Relaxed structures from a DFT study of C on O's site next to Sc on Hf's site in HfO2 (Pca21); at a 3-fold site of O

They can include metastable forms, forms that only their symmetry keeps from distorting, and reference structures, such as a clean host or a free molecule. Many lattices were held, and may come from another functional. Learned potentials proposed many of the starting structures, and made any amorphous part.

A supercell with the defect (1 C, 31 Hf, 63 O and 1 Sc atoms, charge +2, net moment 1 μB), relaxed in r2SCAN:
96
Lattice="10.4922 0 0 0 5.0301 10.1176 5.2461 -10.0602 0" pbc="T T T"
Hf 8.045 -6.195 0.019
Hf 10.67 -3.874 0.043
Hf 2.782 -1.151 0.006
Hf 8.051 -1.2 0.023
O 4.016 -4.823 1.245
O 6.642 -0.167 1.236
O 4.014 0.245 1.208
O 6.639 -5.197 1.255
O 11.908 -5.233 1.286
O 9.279 -4.826 1.292
O 1.401 -0.19 1.263
O 9.266 0.204 1.271
O 5.967 -7.876 1.789
O 11.198 -7.88 1.802
O 13.842 -7.2 1.781
O 5.931 -2.848 1.843
O 8.58 -7.161 1.853
O 11.249 -2.863 1.898
O 8.564 -2.162 1.852
O 3.37 -2.12 1.888
Hf 5.127 -1.05 2.388
Hf 5.086 -6.196 2.508
Hf 7.688 -3.868 2.538
Hf 13.018 -3.871 2.484
Hf 10.318 -1.161 2.521
Hf 2.446 1.196 2.507
Hf 7.709 1.191 2.523
Hf 10.344 -6.177 2.559
O 3.934 0.178 3.723
O 6.527 -5.313 3.786
O 11.749 -5.087 3.821
O 3.904 -4.849 3.771
O 9.088 -4.816 3.823
O 6.455 -0.232 3.782
O 1.147 -0.118 3.757
O 9.057 0.18 3.803
O 12.409 -7.881 4.325
O 15.044 -7.192 4.323
O 7.053 -2.848 4.336
O 9.829 -7.17 4.372
O 9.869 -2.171 4.372
O 1.979 2.079 4.41
O 12.906 -2.827 4.536
Sc 2.651 -0.737 5.036
Hf 8.063 -6.244 5.064
Hf 13.304 -6.21 5.064
Hf 5.495 -4.01 5.116
Hf 10.611 -3.889 5.142
Hf 8.047 -1.188 5.053
Hf 5.427 1.161 5.052
Hf 10.607 1.19 5.084
C 3.631 -2.698 5.209
O 11.888 -5.259 6.333
O 6.661 -5.248 6.344
O 9.275 -4.857 6.33
O 6.644 -0.211 6.3
O 4.004 0.22 6.332
O 9.236 0.181 6.327
O 14.521 -4.924 6.365
O 11.816 -0.142 6.39
O 3.349 -2.303 6.537
O 5.937 -2.866 6.869
O 11.207 -2.883 6.904
O 8.583 -2.192 6.851
O 5.938 2.132 6.892
O 0.689 2.18 6.895
O 8.567 2.828 6.867
O 3.314 2.875 6.916
Hf 10.313 -6.24 7.608
Hf 15.561 -6.235 7.641
Hf 12.911 -3.955 7.621
Hf 7.692 -3.848 7.616
Hf 10.312 -1.164 7.594
Hf 5.114 -1.137 7.572
Hf 2.429 1.196 7.63
Hf 7.698 1.156 7.589
O 9.086 -4.836 8.841
O 6.461 -0.208 8.84
O 3.845 0.178 8.84
O 6.457 -5.216 8.866
O 11.713 -5.233 8.851
O 14.317 -4.864 8.879
O 11.708 -0.196 8.886
O 9.091 0.198 8.868
O 12.41 -2.851 9.349
O 4.492 -2.203 9.285
O 7.16 -2.854 9.413
O 9.773 -2.151 9.403
O 7.169 2.153 9.415
O 4.547 2.883 9.445
O 1.929 2.161 9.455
O 9.799 2.857 9.458
Hf 5.402 -3.851 10.11
Hf 10.663 -3.817 10.078
Hf 13.28 -1.171 10.103
Hf 5.424 1.183 10.114

A supercell with the defect (1 C, 31 Hf, 63 O and 1 Sc atoms, charge +2, net moment 1 μB), relaxed in HSE06:
96
Lattice="10.4922 0 0 0 5.0301 10.1176 5.2461 -10.0602 0" pbc="T T T"
Hf 5.399 -8.875 0
Hf 8.045 -6.197 0.026
Hf 5.424 -3.841 0.006
Hf 2.781 -1.153 0.014
Hf 8.051 -1.204 0.03
Hf 10.67 -3.869 0.052
O 4.025 -4.83 1.249
O 6.65 -0.159 1.241
O 4.027 0.236 1.208
O 6.65 -5.186 1.259
O 11.92 -5.223 1.288
O 9.29 -4.836 1.296
O 1.412 -0.178 1.268
O 9.276 0.194 1.274
O 5.975 -7.866 1.781
O 11.208 -7.869 1.789
O 8.589 -7.172 1.839
O 13.852 -7.211 1.765
O 5.941 -2.834 1.829
O 8.576 -2.174 1.84
O 11.261 -2.85 1.886
O 3.384 -2.13 1.873
Hf 5.13 -1.045 2.389
Hf 5.085 -6.2 2.517
Hf 7.688 -3.864 2.546
Hf 13.023 -3.87 2.487
Hf 10.319 -1.163 2.529
Hf 2.446 1.201 2.514
Hf 7.711 1.197 2.53
Hf 10.345 -6.18 2.564
O 3.924 0.17 3.723
O 6.515 -5.303 3.791
O 11.735 -5.07 3.822
O 3.893 -4.864 3.773
O 9.074 -4.829 3.826
O 6.445 -0.218 3.785
O 1.142 -0.115 3.767
O 9.047 0.169 3.805
O 12.399 -7.867 4.311
O 15.033 -7.206 4.312
O 7.044 -2.839 4.325
O 9.818 -7.179 4.36
O 9.861 -2.184 4.36
O 1.966 2.091 4.396
O 12.934 -2.815 4.522
Sc 2.653 -0.74 5.045
Hf 8.058 -6.248 5.07
Hf 13.305 -6.213 5.072
Hf 5.497 -4.007 5.126
Hf 8.044 -1.192 5.06
Hf 5.426 1.165 5.058
Hf 10.606 1.193 5.092
Hf 10.598 -3.894 5.151
C 3.638 -2.704 5.208
O 6.672 -5.235 6.349
O 11.895 -5.25 6.334
O 9.281 -4.87 6.335
O 6.653 -0.202 6.304
O 4.013 0.209 6.334
O 9.244 0.17 6.33
O 14.53 -4.935 6.368
O 11.823 -0.131 6.397
O 3.35 -2.315 6.521
O 8.589 -2.203 6.838
O 5.943 -2.855 6.861
O 11.21 -2.874 6.889
O 5.946 2.142 6.88
O 0.695 2.194 6.883
O 8.574 2.817 6.855
O 3.321 2.861 6.903
Hf 10.309 -6.246 7.615
Hf 15.559 -6.238 7.649
Hf 12.905 -3.953 7.626
Hf 7.689 -3.843 7.626
Hf 10.312 -1.166 7.598
Hf 5.116 -1.136 7.581
Hf 2.426 1.201 7.639
Hf 7.697 1.16 7.595
O 9.07 -4.847 8.844
O 6.447 -0.195 8.844
O 3.831 0.168 8.843
O 6.441 -5.205 8.872
O 11.698 -5.219 8.851
O 14.3 -4.875 8.881
O 11.694 -0.185 8.892
O 9.077 0.188 8.871
O 12.399 -2.839 9.336
O 4.484 -2.212 9.274
O 7.148 -2.841 9.403
O 9.762 -2.162 9.389
O 1.917 2.174 9.442
O 7.158 2.166 9.402
O 9.787 2.846 9.447
O 4.536 2.871 9.431
Hf 10.661 -3.81 10.083
Hf 13.278 -1.174 10.107

A supercell with the defect (1 C, 31 Hf, 63 O and 1 Sc atoms, charge +2, net moment 1 μB), relaxed in PBEsol:
96
Lattice="10.4922 0 0 0 5.0301 10.1176 5.2461 -10.0602 0" pbc="T T T"
Hf 8.047 -6.194 0.018
Hf 10.672 -3.874 0.041
Hf 2.784 -1.15 0.005
Hf 8.053 -1.201 0.022
O 4.016 -4.822 1.248
O 6.642 -0.167 1.24
O 4.012 0.247 1.214
O 6.637 -5.198 1.258
O 11.907 -5.236 1.29
O 9.278 -4.825 1.297
O 1.399 -0.191 1.268
O 9.265 0.206 1.276
O 5.968 -7.876 1.787
O 11.198 -7.881 1.799
O 13.843 -7.199 1.777
O 5.932 -2.848 1.839
O 8.566 -2.161 1.849
O 8.581 -7.159 1.851
O 11.249 -2.863 1.892
O 3.37 -2.118 1.883
Hf 5.126 -1.05 2.392
Hf 5.085 -6.194 2.507
Hf 7.687 -3.869 2.535
Hf 13.018 -3.871 2.479
Hf 10.319 -1.159 2.518
Hf 2.445 1.195 2.507
Hf 7.708 1.191 2.521
Hf 10.344 -6.176 2.558
O 3.937 0.183 3.728
O 6.528 -5.314 3.788
O 11.75 -5.083 3.826
O 3.903 -4.848 3.774
O 9.086 -4.815 3.828
O 6.459 -0.232 3.787
O 1.15 -0.121 3.762
O 9.06 0.183 3.807
O 12.408 -7.88 4.322
O 15.044 -7.19 4.321
O 7.056 -2.848 4.332
O 9.829 -7.167 4.372
O 9.869 -2.17 4.369
O 1.978 2.077 4.408
O 12.915 -2.827 4.528
Hf 8.051 -1.188 5.05
Sc 2.658 -0.733 5.037
Hf 5.429 1.161 5.05
Hf 8.061 -6.243 5.061
Hf 13.306 -6.207 5.06
Hf 5.495 -4.004 5.112
Hf 10.605 -3.892 5.143
Hf 10.609 1.189 5.082
C 3.628 -2.711 5.21
O 11.882 -5.263 6.337
O 6.656 -5.249 6.349
O 9.268 -4.856 6.336
O 6.647 -0.211 6.304
O 4.004 0.221 6.337
O 9.238 0.181 6.331
O 14.513 -4.917 6.37
O 11.818 -0.145 6.393
O 3.346 -2.3 6.524
O 8.584 -2.192 6.848
O 5.937 -2.864 6.865
O 11.206 -2.885 6.903
O 5.938 2.13 6.892
O 0.689 2.179 6.892
O 8.568 2.831 6.863
O 3.313 2.875 6.913
Hf 10.31 -6.241 7.606
Hf 15.559 -6.233 7.638
Hf 12.906 -3.961 7.621
Hf 7.688 -3.849 7.615
Hf 10.311 -1.164 7.592
Hf 5.116 -1.133 7.571
Hf 2.427 1.195 7.628
Hf 7.699 1.156 7.587
O 9.086 -4.834 8.845
O 6.463 -0.209 8.845
O 3.847 0.18 8.845
O 6.457 -5.217 8.872
O 11.714 -5.236 8.856
O 14.317 -4.863 8.884
O 11.709 -0.198 8.89
O 9.093 0.2 8.873
O 12.408 -2.851 9.346
O 4.49 -2.203 9.279
O 7.158 -2.853 9.41
O 9.772 -2.15 9.401
O 7.17 2.152 9.412
O 4.546 2.885 9.442
O 1.929 2.159 9.452
O 9.799 2.857 9.454
Hf 5.402 -3.851 10.109
Hf 10.663 -3.818 10.077
Hf 13.281 -1.171 10.101
Hf 5.425 1.183 10.112

A supercell with the defect (1 C, 31 Hf, 63 O and 1 Sc atoms, charge +2, net moment 1 μB), relaxed in RPBE:
96
Lattice="10.4922 0 0 0 5.0301 10.1176 5.2461 -10.0602 0" pbc="T T T"
Hf 8.047 -6.192 0.011
Hf 10.672 -3.877 0.031
Hf 8.055 -1.196 0.013
O 6.624 -5.213 1.248
O 4.004 -4.813 1.235
O 6.629 -0.182 1.23
O 3.998 0.259 1.209
O 11.892 -5.249 1.28
O 9.264 -4.811 1.286
O 1.385 -0.206 1.254
O 9.252 0.221 1.264
O 5.954 -7.892 1.803
O 11.182 -7.897 1.82
O 13.827 -7.185 1.8
O 8.564 -7.142 1.875
O 5.903 -2.875 1.875
O 11.227 -2.883 1.914
O 3.346 -2.1 1.907
O 8.543 -2.142 1.871
Hf 5.12 -1.06 2.392
Hf 5.086 -6.194 2.5
Hf 7.686 -3.87 2.527
Hf 13.013 -3.869 2.473
Hf 10.316 -1.159 2.508
Hf 2.447 1.192 2.499
Hf 7.705 1.186 2.516
Hf 10.343 -6.174 2.552
O 1.157 -0.129 3.745
O 3.948 0.188 3.724
O 6.541 -5.325 3.778
O 11.765 -5.101 3.818
O 3.914 -4.832 3.763
O 9.101 -4.797 3.818
O 6.464 -0.253 3.783
O 9.07 0.196 3.798
O 15.062 -7.172 4.343
O 7.064 -2.856 4.348
O 7.179 2.16 4.344
O 9.849 -7.149 4.393
O 9.885 -2.149 4.389
O 1.999 2.058 4.432
O 12.895 -2.832 4.54
Hf 8.053 -1.185 5.043
Sc 2.656 -0.733 5.021
Hf 5.429 1.159 5.046
Hf 8.063 -6.24 5.055
Hf 13.304 -6.206 5.052
Hf 5.49 -4.001 5.096
Hf 10.617 -3.885 5.129
Hf 10.61 1.186 5.074
C 3.628 -2.693 5.205
O 6.643 -5.263 6.335
O 11.874 -5.273 6.328
O 9.26 -4.837 6.324
O 6.635 -0.223 6.295
O 3.992 0.234 6.328
O 9.227 0.196 6.322
O 14.506 -4.907 6.357
O 11.812 -0.164 6.379
O 3.348 -2.285 6.536
O 5.926 -2.878 6.876
O 11.201 -2.896 6.919
O 8.572 -2.174 6.867
O 5.923 2.114 6.917
O 0.675 2.158 6.915
O 3.298 2.897 6.937
O 8.551 2.85 6.888
Hf 10.314 -6.234 7.599
Hf 15.562 -6.231 7.628
Hf 12.914 -3.959 7.612
Hf 7.692 -3.852 7.603
Hf 10.313 -1.163 7.586
Hf 5.115 -1.135 7.562
Hf 2.431 1.191 7.618
Hf 7.7 1.155 7.584
O 11.734 -5.253 8.847
O 9.106 -4.818 8.836
O 6.479 -0.226 8.837
O 3.863 0.192 8.835
O 6.476 -5.232 8.857
O 14.337 -4.849 8.872
O 11.727 -0.212 8.876
O 9.11 0.214 8.863
O 4.503 -2.191 9.294
O 7.175 -2.87 9.427
O 12.425 -2.868 9.363
O 9.791 -2.132 9.424
O 7.189 2.131 9.442
O 1.951 2.138 9.476
O 4.568 2.905 9.467
O 9.82 2.877 9.477
Hf 5.406 -3.855 10.1
Hf 10.664 -3.823 10.072
Hf 13.282 -1.17 10.097
Hf 5.423 1.178 10.104
Hf 2.785 3.881 10.114
